formula; space group; case; functional; remark; isotropic ⁴⁷Ti hyperfine coupling a [MHz]; axial ⁴⁷Ti hyperfine coupling b (A∥ = a + 2b) [MHz]
monoclinic HfO2; P21/c; Si on Hf's site next to Ti on Hf's site, charge +1, spin 1/2, about C1 symmetry, nucleus: Ti with 6 O at 1.81 to 2.28 Å, part of the defect, 3.16 Å from the atom with the most spin; DD-PBE0 on HSE06 geometries; "transition-metal guests' couplings missed their lab check; a lower, rearranged state exists"; 0.17; -0.09
rutile TiO2; -; Mo at the Ti position, charge 0, spin 1, about C2h symmetry, nucleus: Ti with 6 O at 1.93 to 2.00 Å, 3.59 Å from the atom with the most spin, mean of 2 alike; DD-PBE0 on HSE06 geometries; hardly checked against measurements for such a metal; -1.98; -0.33